Calculated properties

## pyrochlore Ge2O7Y2 in Fd-3m, temperature: 300
r2SCAN results
κ_L along the highest-κ direction at 300 K (r2SCAN, BTE): 7.69 W/m·K
isotope-pure κ_ph at T = 300 K, averaged over directions (BTE, r2SCAN): 7.74 W/m·K
4-phonon to total scattering rate ratio for heat-carrying modes (phonon BTE, r2SCAN, 300 K): 5.9 %
κ-weighted median phonon MFP (r2SCAN, BTE, 300 K): 47.1 nm
κ_lat along the a axis at 300 K from the phonon Boltzmann equation in r2SCAN: 7.69 W/m·K
κ_L along b at 300 K (r2SCAN, phonon BTE): 7.69 W/m·K

## Cs8HgTl4In6 in R3c, temperature: 300
r2SCAN+rVV10 results
κ_L along the highest-κ direction at 300 K (r2SCAN, BTE): 0.22 W/m·K
isotope-pure κ_ph at T = 300 K, averaged over directions (BTE, r2SCAN): 0.21 W/m·K
4-phonon to total scattering rate ratio for heat-carrying modes (phonon BTE, r2SCAN, 300 K): 9.6 %
κ-weighted median phonon MFP (r2SCAN, BTE, 300 K): 19.4 nm
κ_lat along the a axis at 300 K from the phonon Boltzmann equation in r2SCAN: 0.20 W/m·K
κ_L along b at 300 K (r2SCAN, phonon BTE): 0.20 W/m·K

## orthorhombic HfO4Sn in Pmmm, temperature: 300, grain: 20
r2SCAN results
κ_L along the highest-κ direction at 300 K (r2SCAN, BTE): 37.03 W/m·K
isotope-pure κ_ph at T = 300 K, averaged over directions (BTE, r2SCAN): 27.39 W/m·K
4-phonon to total scattering rate ratio for heat-carrying modes (phonon BTE, r2SCAN, 300 K): 4.6 %
κ-weighted median phonon MFP (r2SCAN, BTE, 300 K): 52.7 nm
κ_lat along the a axis at 300 K from the phonon Boltzmann equation in r2SCAN: 22.94 W/m·K
κ_L along b at 300 K (r2SCAN, phonon BTE): 20.48 W/m·K

## tetragonal CuHg2InTe4 in I-42m, temperature: 300
r2SCAN results
remark: without scattering by electrons
κ_L along the highest-κ direction at 300 K (r2SCAN, BTE): 1.63 W/m·K
isotope-pure κ_ph at T = 300 K, averaged over directions (BTE, r2SCAN): 1.45 W/m·K
κ_lat along the a axis at 300 K from the phonon Boltzmann equation in r2SCAN: 1.63 W/m·K
κ_L along b at 300 K (r2SCAN, phonon BTE): 1.63 W/m·K
lattice thermal conductivity along the c axis at 300 K (BTE, r2SCAN): 1.09 W/m·K

## hexagonal Mg8N6Zn in P63/mcm
r2SCAN results
κ_L along the highest-κ direction at 300 K (r2SCAN, BTE): 8.66 W/m·K

## SnGe2Si in I-42d, temperature: 300
r2SCAN results
κ_L along the highest-κ direction at 300 K (r2SCAN, BTE): 30.07 W/m·K
isotope-pure κ_ph at T = 300 K, averaged over directions (BTE, r2SCAN): 33.07 W/m·K
4-phonon to total scattering rate ratio for heat-carrying modes (phonon BTE, r2SCAN, 300 K): 9.0 %
κ-weighted median phonon MFP (r2SCAN, BTE, 300 K): 402.6 nm
κ_lat along the a axis at 300 K from the phonon Boltzmann equation in r2SCAN: 30.07 W/m·K
κ_L along b at 300 K (r2SCAN, phonon BTE): 30.07 W/m·K

## Mg2SnSe4 in Cmmm, temperature: 300
r2SCAN+rVV10 results
κ_L along the highest-κ direction at 300 K (r2SCAN, BTE): 5.38 W/m·K
isotope-pure κ_ph at T = 300 K, averaged over directions (BTE, r2SCAN): 3.43 W/m·K
4-phonon to total scattering rate ratio for heat-carrying modes (phonon BTE, r2SCAN, 300 K): 5.9 %
κ-weighted median phonon MFP (r2SCAN, BTE, 300 K): 18.4 nm
κ_lat along the a axis at 300 K from the phonon Boltzmann equation in r2SCAN: 2.32 W/m·K
κ_L along b at 300 K (r2SCAN, phonon BTE): 2.38 W/m·K

## monoclinic HgSe3 in C2, temperature: 300
r2SCAN+rVV10 results
κ_L along the highest-κ direction at 300 K (r2SCAN, BTE): 1.06 W/m·K
isotope-pure κ_ph at T = 300 K, averaged over directions (BTE, r2SCAN): 0.82 W/m·K
4-phonon to total scattering rate ratio for heat-carrying modes (phonon BTE, r2SCAN, 300 K): 11.3 %
κ-weighted median phonon MFP (r2SCAN, BTE, 300 K): 19.7 nm
κ_lat along the a axis at 300 K from the phonon Boltzmann equation in r2SCAN: 0.68 W/m·K
κ_L along b at 300 K (r2SCAN, phonon BTE): 0.70 W/m·K

## half-Heusler GePtTi in F-43m, temperature: 300
r2SCAN results
κ_L along the highest-κ direction at 300 K (r2SCAN, BTE): 27.16 W/m·K
isotope-pure κ_ph at T = 300 K, averaged over directions (BTE, r2SCAN): 28.11 W/m·K
4-phonon to total scattering rate ratio for heat-carrying modes (phonon BTE, r2SCAN, 300 K): 3.1 %
κ-weighted median phonon MFP (r2SCAN, BTE, 300 K): 160.7 nm
κ_lat along the a axis at 300 K from the phonon Boltzmann equation in r2SCAN: 27.16 W/m·K
κ_L along b at 300 K (r2SCAN, phonon BTE): 27.16 W/m·K

## rhombohedral BO3Rh in R-3c, temperature: 300
r2SCAN results
κ_L along the highest-κ direction at 300 K (r2SCAN, BTE): 65.65 W/m·K
isotope-pure κ_ph at T = 300 K, averaged over directions (BTE, r2SCAN): 63.48 W/m·K
4-phonon to total scattering rate ratio for heat-carrying modes (phonon BTE, r2SCAN, 300 K): 3.0 %
κ-weighted median phonon MFP (r2SCAN, BTE, 300 K): 152.9 nm
κ_lat along the a axis at 300 K from the phonon Boltzmann equation in r2SCAN: 65.65 W/m·K
κ_L along b at 300 K (r2SCAN, phonon BTE): 65.65 W/m·K

## monoclinic AlBO3 in C2/c, temperature: 300
r2SCAN results
κ_L along the highest-κ direction at 300 K (r2SCAN, BTE): 43.60 W/m·K
isotope-pure κ_ph at T = 300 K, averaged over directions (BTE, r2SCAN): 33.37 W/m·K
4-phonon to total scattering rate ratio for heat-carrying modes (phonon BTE, r2SCAN, 300 K): 3.0 %
κ-weighted median phonon MFP (r2SCAN, BTE, 300 K): 78.6 nm
κ_lat along the a axis at 300 K from the phonon Boltzmann equation in r2SCAN: 29.98 W/m·K
κ_L along b at 300 K (r2SCAN, phonon BTE): 27.37 W/m·K

## tetragonal CaSn4Te5 in I4/m, temperature: 300
r2SCAN+rVV10 results
κ_L along the highest-κ direction at 300 K (r2SCAN, BTE): 1.78 W/m·K
isotope-pure κ_ph at T = 300 K, averaged over directions (BTE, r2SCAN): 1.38 W/m·K
4-phonon to total scattering rate ratio for heat-carrying modes (phonon BTE, r2SCAN, 300 K): 28.3 %
κ-weighted median phonon MFP (r2SCAN, BTE, 300 K): 3.9 nm
κ_lat along the a axis at 300 K from the phonon Boltzmann equation in r2SCAN: 1.17 W/m·K
κ_L along b at 300 K (r2SCAN, phonon BTE): 1.17 W/m·K

## cubic AlF3 in Im-3, temperature: 300, grain: 1
r2SCAN results
κ_L along the highest-κ direction at 300 K (r2SCAN, BTE): 15.13 W/m·K
isotope-pure κ_ph at T = 300 K, averaged over directions (BTE, r2SCAN): 15.13 W/m·K
4-phonon to total scattering rate ratio for heat-carrying modes (phonon BTE, r2SCAN, 300 K): 6.4 %
κ-weighted median phonon MFP (r2SCAN, BTE, 300 K): 9.3 nm
κ_lat along the a axis at 300 K from the phonon Boltzmann equation in r2SCAN: 15.13 W/m·K
κ_L along b at 300 K (r2SCAN, phonon BTE): 15.13 W/m·K
lab value: AlF3 (phase not stated): thermal conductivity = 0.31 W/(m K) (cross-plane, 0.194-0.544 um film on sapphire)

## tetragonal HfInO6Ta in P42nm, temperature: 300
r2SCAN results
κ_L along the highest-κ direction at 300 K (r2SCAN, BTE): 12.79 W/m·K
isotope-pure κ_ph at T = 300 K, averaged over directions (BTE, r2SCAN): 12.48 W/m·K
4-phonon to total scattering rate ratio for heat-carrying modes (phonon BTE, r2SCAN, 300 K): 5.7 %
κ-weighted median phonon MFP (r2SCAN, BTE, 300 K): 48.5 nm
κ_lat along the a axis at 300 K from the phonon Boltzmann equation in r2SCAN: 12.21 W/m·K
κ_L along b at 300 K (r2SCAN, phonon BTE): 12.21 W/m·K

## Ba3V2S8 in I-43d, temperature: 300
r2SCAN results
κ_L along the highest-κ direction at 300 K (r2SCAN, BTE): 0.37 W/m·K
isotope-pure κ_ph at T = 300 K, averaged over directions (BTE, r2SCAN): 0.38 W/m·K
4-phonon to total scattering rate ratio for heat-carrying modes (phonon BTE, r2SCAN, 300 K): 15.0 %
κ-weighted median phonon MFP (r2SCAN, BTE, 300 K): 6.8 nm
κ_lat along the a axis at 300 K from the phonon Boltzmann equation in r2SCAN: 0.37 W/m·K
κ_L along b at 300 K (r2SCAN, phonon BTE): 0.37 W/m·K

## monoclinic As2Cs3In in P21/c, temperature: 300
r2SCAN+rVV10 results
κ_L along the highest-κ direction at 300 K (r2SCAN, BTE): 0.26 W/m·K
isotope-pure κ_ph at T = 300 K, averaged over directions (BTE, r2SCAN): 0.24 W/m·K
4-phonon to total scattering rate ratio for heat-carrying modes (phonon BTE, r2SCAN, 300 K): 18.0 %
κ-weighted median phonon MFP (r2SCAN, BTE, 300 K): 3.7 nm
κ_lat along the a axis at 300 K from the phonon Boltzmann equation in r2SCAN: 0.26 W/m·K
κ_L along b at 300 K (r2SCAN, phonon BTE): 0.24 W/m·K

## delafossite CuCoO2 in R-3m, temperature: 300
r2SCAN results
κ_L along the highest-κ direction at 300 K (r2SCAN, BTE): 111.13 W/m·K
isotope-pure κ_ph at T = 300 K, averaged over directions (BTE, r2SCAN): 111.13 W/m·K
4-phonon to total scattering rate ratio for heat-carrying modes (phonon BTE, r2SCAN, 300 K): 11.9 %
κ-weighted median phonon MFP (r2SCAN, BTE, 300 K): 128.4 nm
κ_lat along the a axis at 300 K from the phonon Boltzmann equation in r2SCAN: 107.31 W/m·K
κ_L along b at 300 K (r2SCAN, phonon BTE): 107.31 W/m·K

## stannite Cu2SiTe4Zn, temperature: 300
r2SCAN results
κ_L along the highest-κ direction at 300 K (r2SCAN, BTE): 8.97 W/m·K
isotope-pure κ_ph at T = 300 K, averaged over directions (BTE, r2SCAN): 8.58 W/m·K
4-phonon to total scattering rate ratio for heat-carrying modes (phonon BTE, r2SCAN, 300 K): 14.9 %
κ-weighted median phonon MFP (r2SCAN, BTE, 300 K): 139.8 nm
κ_lat along the a axis at 300 K from the phonon Boltzmann equation in r2SCAN: 8.97 W/m·K
κ_L along b at 300 K (r2SCAN, phonon BTE): 8.97 W/m·K

## kyanite-type Al2GeO5 in P-1, temperature: 300
r2SCAN results
κ_L along the highest-κ direction at 300 K (r2SCAN, BTE): 24.37 W/m·K
isotope-pure κ_ph at T = 300 K, averaged over directions (BTE, r2SCAN): 21.96 W/m·K
4-phonon to total scattering rate ratio for heat-carrying modes (phonon BTE, r2SCAN, 300 K): 1.7 %
κ-weighted median phonon MFP (r2SCAN, BTE, 300 K): 125.0 nm
κ_lat along the a axis at 300 K from the phonon Boltzmann equation in r2SCAN: 22.63 W/m·K
κ_L along b at 300 K (r2SCAN, phonon BTE): 19.61 W/m·K

## orthorhombic Al2BeGeN4 in Pmn21, temperature: 300, grain: 20
r2SCAN results
κ_L along the highest-κ direction at 300 K (r2SCAN, BTE): 78.90 W/m·K
isotope-pure κ_ph at T = 300 K, averaged over directions (BTE, r2SCAN): 84.62 W/m·K
4-phonon to total scattering rate ratio for heat-carrying modes (phonon BTE, r2SCAN, 300 K): 1.4 %
κ-weighted median phonon MFP (r2SCAN, BTE, 300 K): 309.8 nm
κ_lat along the a axis at 300 K from the phonon Boltzmann equation in r2SCAN: 78.90 W/m·K
κ_L along b at 300 K (r2SCAN, phonon BTE): 74.84 W/m·K

## Y4Zr3O12 in P-1, temperature: 300
r2SCAN results
κ_L along the highest-κ direction at 300 K (r2SCAN, BTE): 7.25 W/m·K
isotope-pure κ_ph at T = 300 K, averaged over directions (BTE, r2SCAN): 6.33 W/m·K
4-phonon to total scattering rate ratio for heat-carrying modes (phonon BTE, r2SCAN, 300 K): 3.6 %
κ-weighted median phonon MFP (r2SCAN, BTE, 300 K): 56.2 nm
κ_lat along the a axis at 300 K from the phonon Boltzmann equation in r2SCAN: 6.30 W/m·K
κ_L along b at 300 K (r2SCAN, phonon BTE): 7.01 W/m·K

## orthorhombic Cs2Se4W in Pnma, temperature: 300
r2SCAN+rVV10 results
κ_L along the highest-κ direction at 300 K (r2SCAN, BTE): 0.46 W/m·K
isotope-pure κ_ph at T = 300 K, averaged over directions (BTE, r2SCAN): 0.35 W/m·K
4-phonon to total scattering rate ratio for heat-carrying modes (phonon BTE, r2SCAN, 300 K): 16.9 %
κ-weighted median phonon MFP (r2SCAN, BTE, 300 K): 11.0 nm
κ_lat along the a axis at 300 K from the phonon Boltzmann equation in r2SCAN: 0.29 W/m·K
κ_L along b at 300 K (r2SCAN, phonon BTE): 0.46 W/m·K

## tetragonal AsBiO4 in I41/amd, temperature: 300
r2SCAN results
κ_L along the highest-κ direction at 300 K (r2SCAN, BTE): 4.27 W/m·K
isotope-pure κ_ph at T = 300 K, averaged over directions (BTE, r2SCAN): 3.13 W/m·K
4-phonon to total scattering rate ratio for heat-carrying modes (phonon BTE, r2SCAN, 300 K): 12.8 %
κ-weighted median phonon MFP (r2SCAN, BTE, 300 K): 10.3 nm
κ_lat along the a axis at 300 K from the phonon Boltzmann equation in r2SCAN: 2.55 W/m·K
κ_L along b at 300 K (r2SCAN, phonon BTE): 2.55 W/m·K

## orthorhombic Ge2MnO6 in Pnnm, temperature: 300, grain: 20
r2SCAN results
remark: without scattering by spins
κ_L along the highest-κ direction at 300 K (r2SCAN, BTE): 54.80 W/m·K
isotope-pure κ_ph at T = 300 K, averaged over directions (BTE, r2SCAN): 37.54 W/m·K
κ_lat along the a axis at 300 K from the phonon Boltzmann equation in r2SCAN: 24.14 W/m·K
κ_L along b at 300 K (r2SCAN, phonon BTE): 29.47 W/m·K
lattice thermal conductivity along the c axis at 300 K (BTE, r2SCAN): 54.80 W/m·K